DFT results

Task: estimate the GGA-PBEsol result for the band of the bend of SiH bonded to Ge and two Si (2 modes per cell) at the reacting site after the step SiH2Cl2(g) → SiH2Cl* + Cl* (at two bonded surface atoms (bare Si and bare Ge)) on Si(110) covered with hydrogen except at the reacting site (1.3 nm² cell) (remark: the product may have lower forms).
Answer: harmonic band position averaged over modes with intensities as weights 590 cm-1

Q: What does r²SCAN ΔSCF on r²SCAN+rVV10 geometries give for a surface Pt atom (bonded to O and 9 Pt, and to Ru of the adsorbate; 1.1 Å below the adsorbate-free surface's top heavy atom) beside the adsorbed product of the step Ru(dmbd)(CO)3 → C9H9O3Ru* + H* (Ru(dmbd)(CO)3 dissociates at a C-H bond of one of the diene's methyls; dmbd = 2,3-dimethylbutadiene) on Pt(111), with a quarter layer of O in fcc hollows (2×2) (coverage 0.94 per nm²) (remark: its lab check passed, but had no case like this; the program warned about the relaxation's electronic state; the product may have lower forms)?
A: The Pt 4f7/2 binding energy (referenced to the Fermi level, calibrated to one measured line) is 71.45 eV, the platinum 4f7/2 core-electron binding energy shift (ΔCEBE) from the same level in the substrate is 0.39 eV, the initial-state component of the Pt 4f7/2 binding energy shift with respect to the substrate line is 0.20 eV and the Pt 4f7/2 final-state shift vs. the substrate line is 0.19 eV.

Q: What does RPBE//r²SCAN+rVV10 give for the reaction 1/2 S2(g) → S(surface) on S adsorbed on clean Cu(100), coverage 11.8 nm⁻² (1.01 nm² cell) (remark: r2SCAN+rVV10 missed its lab check; a rebuilt layer, which a real surface needn't reach)?
A: The average ΔE of reaction over the coverage range from zero to the present coverage is -1.26 eV and the mean ΔE_rxn from 7.9 nm⁻² up to this coverage is -0.93 eV.

Q: What does optB88-vdW//rev-vdW-DF2 give for the reaction N2H4* → NH2NH* + H* on Rh(211) precovered with 1.7 acac per nm² (1.78 nm² cell, acac: acetylacetonate) (remark: the same calculation in rev-vdW-DF2 missed its lab check on clean surfaces' barriers; any barrier to entering the layer is left out)?
A: The ETS relative to the gas-phase reactant is -0.94 eV.

Q: What does HSE give for Ga substituting for Al near the a-Al2O3/a-InGaZnO4 interface (2.0 Å into the amorphous Al2O3 from interface 2, at a site bonded to 4 O) (remark: one site in one model; shallow levels aren't counted)?
A: The equilibrium charge state over the entire bandgap of amorphous InGaZnO4 is 0.00 e.

Q: What does HSE06 on r²SCAN geometries give for a Ga atom (bonded to 4 O at 1.80 to 1.86 Å) in amorphous Ga2O3 (defect-free, quenched sample 8) (remark: such values missed their lab check; a learned potential made the glass)?
A: The ⁷¹Ga quadrupolar coupling constant C_Q is -20.3 MHz.

Q: What does detailed balance with unit sticking on r²SCAN+rVV10//rev-vdW-DF2 give for CF2C(OH)CHC(CF3)OH adsorbed on Al/Cu-terminated η2-CuAl(001) (axes b < c < a) (remark: the same calculation in rev-vdW-DF2 missed its lab check on binding energies)?
A: The log10 of the thermal desorption rate constant k_des in s⁻¹ at 200 °C is -7.1, the log10 of the thermal desorption rate constant k_des in s⁻¹ at 300 °C is -2.4 and the log10 of the thermal desorption rate constant k_des in s⁻¹ at 400 °C is 0.9.

Task: estimate the DD-PBE0 on HSE06 geometries result for a nearest-neighbor Li_Ga–S_N pair in wurtzite gallium mononitride (charge 0, spin 1/2, about Cs symmetry, nucleus: Ga with 4 N at 1.92 to 1.97 Å, 1.97 Å from the atom with the most spin) (remark: the isotropic part lacks core polarization).
Answer: ⁶⁹Ga isotropic hyperfine coupling -92.0 MHz and Ga-69 dipolar hyperfine constant A_dip (A∥ = A_iso + 2A_dip) 3.22 MHz

Q: What does B2GP-PLYP-D3(BJ)//ωB97X-D3(BJ) give for the gas-phase dissociative ionization e⁻ + MoCl5(OSiMe3) → MoCl4(OSiMe3)⁺ + Cl + 2 e⁻ (remark: not checked against measurements)?
A: The thermodynamic threshold energy at 0 K is 9.84 eV.

Task: estimate the LAK on r²SCAN geometries result for an O atom (bonded to 2 In, 1 Ga and 1 Zn; 2.86 Å from the defect) at interstitial H (charge -1; as a hydroxyl; nearest metals Ga at 2.3 Å, Zn at 2.4 Å, In at 2.7 Å, Zn at 2.8 Å and In at 2.9 Å) in a-InGaZnO (In:Ga:Zn = 5:1:3) (remark: such values missed their lab check; a learned potential made the glass; it may ionize in a larger cell; metals trap two of the electrons, and in HSE06 such forms are almost never as stable as charge +1; includes a lasting rearrangement of the glass).
Answer: ¹⁷O quadrupole coupling constant (C_Q) 3.14 MHz

Task: estimate the r²SCAN+rVV10 result for a shorted Al0.86B0.14N thin-film capacitor (wurtzite structure, (0001) orientation) with WN(0001) electrodes terminated by nitrogen (8 cation planes thick, ordered alloy with zigzag chains of the rarer cation, NiAs-type WN strained to fit the film, abrupt single-domain model, at the interface that the polarization points away from) (remark: not checked against measurements; the electrode is strained by up to 5.5%; an electrode reconstructed).
Answer: interfacial separation (outermost film cations to first electrode plane) 2.04 Å, out-of-plane buckling of the electrode's atomic layer adjacent to the film 0.19 Å, net charge of the nearer electrode half by Bader partitioning, normalised to interface area -2.85 e/nm², mean Bader charge on the outermost nitrogen atoms of the film -1.64 e and max. height of film N above the film's terminating cation layer 0.63 Å

Task: estimate the HSE result for a nearest-neighbor Y_Hf–Y_Hf pair in hafnium(IV) oxide in Pca2_1 (in its lowest form at each charge) (remark: not checked against measurements).
Answer: algebraically smallest eigenvalue of Pij, the elastic dipole tensor, in the 0 charge state (positive if the crystal expands) 18.1 eV, middle principal value of the elastic dipole tensor Pij at q = 0 (positive = expands the crystal) 28.1 eV and maximum eigenvalue of the elastic dipole tensor Pij for q = 0 (positive = expansive) 30.9 eV

Q: What does DD-PBE0 on r²SCAN geometries give for Sn interstitial in a-Si2N2O (charge +1, Fermi level at mid-gap, mean over cells' lowest sites) (remark: not checked against measurements; a learned potential made the glass; the guest binds to a flaw of the glass in some cells)?
A: The solution energy relative to a free tin atom is -0.47 eV.

Q: What does LC-ωPBE-D3(BJ)/SMD//B3LYP-D4 give for the aqueous cleavage of the Al-As bond of AlCl2(H2O)-AsH2 (a cluster model of AlAs) by HCl (3 further explicit waters, etchant at 1 mol/L, its parts already together, a path on which the metal first binds the new group) (remark: this method missed its lab check; the change with temperature is unreliable; the metal has fewer neighbors than in many solids, so may react far more easily than its film; the metal may hold too few waters; ωB97M-V's barriers on metals are below measured ones)?
A: The log₁₀(k_TST/s⁻¹) per bond (80 °C, [preassociated etchant] = 1 M) is 5.8.

Q: What does GGA-PBEsol give for antipolar orthorhombic (Pbca) Hf0.5Zr0.5O2 with Se on 3.12% of the anion sites (stress-free, one quasi-random Hf16Zr16O62Se2 cell) (remark: not checked against measurements)?
A: The ΔE relative to the polar Pca2_1 phase is -17.3 meV per formula unit.

Task: estimate the r²SCAN+rVV10 with HSE06 band edges + a hydrogenic model with r²SCAN's band mass result for Br on S's site in Ge4Se3S in P-1 (an ordered alloy, in the growth that favours it most, with chemical potentials relative to the elements of -1.08 eV for Br and -0.6 eV for S) (remark: not checked against measurements).
Answer: formation energy (charge 0, Fermi level at VBM) 1.74 eV

Task: estimate the r²SCAN + T-matrix and Boltzmann transport result for Co_Zn in wurtzite zinc monoxide in P6_3mc (neutral, 3 unpaired electrons, 1e20 defects/cm³) (remark: this method missed its lab check; leaves out scattering by the defect's spin or reorientation; the change in the bonds probably reaches beyond the atoms calculated).
Answer: average defect scattering rate of 1.5 THz phonons from mass contrast alone 0.0095 ns⁻¹, average defect scattering rate of 2 THz phonons from mass contrast alone 0.034 ns⁻¹, average defect scattering rate of 3 THz phonons from mass contrast alone 0.48 ns⁻¹ and average defect scattering rate of 4 THz phonons from mass contrast alone 0.83 ns⁻¹

Task: estimate the PBEsol at r²SCAN's lattice result for a nearest-neighbor Al_La–V_O pair in A-lanthanum sesquioxide (charge +2, at a 6-fold site of O, 4-fold site of O and a 4-fold site of O, C1 symmetry, local vibrational mode: the highest of 4) (remark: its lab check passed, but had no case like this).
Answer: harmonic vibrational frequency 638 cm-1

Q: What does optB88-vdW//rev-vdW-DF2 give for the splitting of surface-bound CH3NH2 into surface-bound CH3NH and one hydrogen adatom on the molybdenum/silicon-terminated (110) face of tetragonal MoSi2 (remark: not checked against measurements)?
A: The reaction energy with each species adsorbed separately is 0.13 eV.

Task: estimate the r²SCAN result for monoclinic (P21/c) HfO2 with Ca on 3.12% of the cation sites and Mo on 3.12% of the cation sites (stress-free, one quasi-random Hf30CaMoO64 cell).
Answer: ⟨ε^S⟩, static relative permittivity 18.5, smallest principal component of the clamped static dielectric tensor 15.0, intermediate principal value of the clamped static dielectric tensor 19.3 and largest principal static dielectric constant at fixed strain 21.2

Q: What does PBEsol ΔSCF on r²SCAN+rVV10 geometries give for an N atom (in a molecule with no bond to the surface; bonded to H and 2 C; accepting an H bond from O) of intact adsorbed HNEtMe on a-SiO2 (4.1 OH/nm²) (coverage 0.69 per nm²) (remark: not checked against measurements; one small patch, and a learned potential made the glass; the surface is metastable, as it has a lower form; at best metastable, as a reacted form is lower)?
A: The core-level N 1s binding-energy shift (relative to N bonded to H and 2 C in gaseous HNEtMe) is 0.60 eV.

Q: What does LAK on r²SCAN geometries give for an O atom (bonded to 2 Ga and 1 Zn; 3.00 Å from the defect) at an O vacancy holding two H (charge +2; as one H on metal and a hydroxyl; the missing O was bonded to 3 Ga; nearest metals Ga at 1.9 Å, Ga at 2.0 Å, Ga at 2.1 Å, Zn at 3.0 Å and Ga at 3.1 Å) in amorphous Ga-Zn oxide (Ga:Zn = 5:1) (remark: such values missed their lab check; a learned potential made the glass)?
A: The ¹⁷O quadrupole coupling constant (C_Q) is 4.42 MHz.

Task: estimate the HSE06 on r²SCAN geometries result for an In atom (neighbours O at 2.03, 2.22, 2.29 and 2.30 Å; nearest metal In at 3.06 Å; 3.48 Å from the defect) with the most spin in its sphere at an O vacancy holding one H (charge 0; as H on metal; the missing O was bonded to 2 In and 1 Ga; nearest metals Ga at 2.1 Å, In at 2.4 Å, In at 2.8 Å, In at 3.2 Å and In at 3.5 Å) in a-InGaZnO (In:Ga:Zn = 10:1:1) (remark: a learned potential made the glass; it may ionize in a larger cell; this form is never the stable one in HSE06).
Answer: s-projected atomic spin population (PAW sphere) 0.221 electrons, p-electron spin moment of the atom within its PAW sphere 0.084 electrons and d contribution to the atomic spin moment inside the PAW sphere 0.000 electrons

Task: estimate the r²SCAN result for Y at the Σ9 (114)[1-10] symmetric tilt grain boundary in bcc Mo (most stable site, one solute atom per 0.84 nm²).
Answer: distance from the Y solute to the nearest Mo atom 2.88 Å, Y solute charge from Bader analysis 1.53 e, m_Hirshfeld of the Y solute 0.00 μ_B and V_Vor(Y solute) 20.9 Å³

Q: What does HSE give for a nearest-neighbor F_O–H_i pair in α-quartz germanium(IV) oxide in P3_121 (charge +1, spin 1/2, about C1 symmetry, nucleus: H with 1 O at 0.99 Å, part of the defect, 2.47 Å from the atom with the most spin) (remark: this charge is never the stable one)?
A: The ¹H A-tensor principal component of least magnitude is 1.20 MHz, the median-magnitude eigenvalue of A(¹H) is 8.33 MHz and the ¹H principal hyperfine coupling constant (largest in magnitude) is 17.8 MHz.

Task: estimate the HSE06 ΔSCF on r²SCAN+rVV10 geometries result for an F atom (bonded to Cl; accepting an H bond from O) of intact adsorbed ClF3 on hydroxylated m-ZrO2(-111) slab with 4.5 bridge-bonded OH per nm² of surface (coverage 0.75 per nm²) (remark: not checked against measurements; at best metastable, as a reacted form is lower; less sure, as electrons probably drifted into a level that the hole pulls down).
Answer: F 1s core-level shift relative to F bonded to Cl in gas-phase ClF3 (heavy-atom neighbor at 1.71 Å) -2.20 eV

Q: What does r²SCAN+rVV10 give for an Al atom (bonded to 3 C, and to O of the surface) of intact adsorbed AlMe3 on amorphous Si2N2O terminated with 1.7 NH2, 3.4 OH and 3.4 NH per nm² (coverage 0.85 per nm²) (remark: one small patch, and a learned potential made the glass; the surface is metastable, as it has a lower form)?
A: The minimum Al–C bond length is 1.97 Å, the d_max(Al–C) is 1.98 Å, the aluminum–oxygen bond distance to the surface is 1.96 Å and the z − z(top heavy atom of the adsorbate-free surface) is 0.7 Å.

Task: estimate the r²SCAN on HSE06 geometries result for Sn on Y's site in cubic Y2O3 in Ia-3 (charge -2, spin 1/2, on the Y site with 6 O at a mean 2.28 Å, about C3 symmetry, nucleus: O with 3 Y at 2.16 to 2.26 Å, 2.84 Å from the atom with the most spin, mean of 3 alike) (remark: this charge is never the stable one; in a test radical the isotropic part was over 25% off the all-electron value).
Answer: isotropic hyperfine interaction with the oxygen-17 nucleus -27.8 MHz and axial component of the ¹⁷O hyperfine tensor, (A∥ − A_iso)/2 -4.38 MHz

Q: What does r²SCAN on HSE06 geometries give for Ag_Ti in tetragonal strontium titanium trioxide (charge -1, spin 1, about C1 symmetry, nucleus: Ti with 6 O at 1.88 to 2.04 Å, 3.94 Å from the atom with the most spin) (remark: hardly checked against measurements for such a metal; some of the distortion may be the host's own; in a test radical the isotropic part was over 25% off the all-electron value)?
A: The ⁴⁷Ti isotropic hyperfine coupling constant is -5.95 MHz and the ⁴⁷Ti anisotropic hyperfine coupling b (A∥ = a + 2b) is -1.20 MHz.

Q: What does HSE06 ΔSCF on r²SCAN+rVV10 geometries give for an N atom (in C4H12HfN2; bonded to 2 C and Hf, and to Ga of the surface) of the adsorbed product of the step O-H* + O-Hf(NMe2)3* → (O)2Hf(NMe2)2* + HNMe2 (earlier: Hf(NMe2)4 binds at O-H and loses NMe2 as HNMe2) on a-InGaZnO4 (6.9 OH/nm²) (coverage 0.86 per nm²) (remark: its lab check passed, but had no case like this; one small patch, and a learned potential made the glass; the surface is metastable, as it has a lower form; the product may have lower forms)?
A: The BE(N 1s) relative to E_vac of the surface prior to adsorption (single-line experimental calibration) is 403.27 eV.

Q: What does r²SCAN+rVV10+SOC give for Fe adatom on free-standing monolayer h-BN (remark: such values missed their lab check)?
A: The (+/0) thermodynamic transition level above the valence band edge is 0.99 eV, the ε(+1/0) − E_vac is -5.05 eV, the (0/-) thermodynamic transition level above the valence band edge is 4.44 eV and the ε(0/-1) − E_vac is -1.60 eV.

Task: estimate the B3LYP-D4/C-PCM result for aqueous hydrolysis of Ge(OH)3-OH at the Ge–O linkage (3 further explicit waters, in pure water, associative path) (remark: this method missed its lab check).
Answer: G(top) − G(bottom) at 25 °C for the two points that set the ωB97M-V barrier 55.1 kJ/mol